zinc-blende GaAs (space group F-43m), Mg on Ga's site next to S on As's site, charge 0, atom: S with 3 Ga at 2.45 Å and 1 Mg at 2.49 Å, part of the defect by r2SCAN -> S Bader charge q (ground state) -1.04 e
Si(100)-(2×1), with one OH and one H on each dimer, and every OH on the same side of the row, S atom (in F2S, which has no bond to the surface; bonded to 2 F; accepting an H bond from O) of reacted SF4 (split into F2S (with no bond to the surface) and 2 × F (on Si)), coverage 0.85 per nm² by r2SCAN on r2SCAN+rVV10 geometries (remark: the surface is metastable, as it has a lower form; other products may be lower) -> ground-state QTAIM charge of S 1.34 e
titanium carbide (space group Fm-3m), interstitial sulfur (S_{i}), most stable site, S replaces C and kicks it off its lattice site, S bonded to 6 Ti, displaced C off-lattice by r2SCAN -> S Bader charge -1.24 e, sulfur atomic volume V from Bader partitioning 16.1 Å3
clean NiSi(010) surface (indexed in Pnma with b as the shortest axis), S atom (bonded to 2 O, and to Ni of the surface) of intact adsorbed SO2, surface concentration Γ = 0.89 nm⁻² by r2SCAN on r2SCAN+rVV10 geometries (remark: the thin slab distorts; the surface is metastable, as it has a lower form) -> ground-state QTAIM charge of S 1.25 e, Bader charge on core-ionised S, counting the hole's positive charge 0.82 e, Bader electron gain ΔN of the adsorbate in response to core ionization (overestimates the transferred charge) 0.82
cubic zinc sulfide, complex formed by interstitial hydrogen and substitutional sodium on the zinc site (H_{i}–Na_{Zn}), charge 0, atom: S with 1 H at 1.35 Å and 3 Zn at 2.40 Å, 1.4 Å from the defect by r2SCAN (remark: leaves out electrons in basins with no nucleus) -> S Bader charge q (ground state) -0.37 e, change in S Bader charge relative to the perfect crystal 0.57 e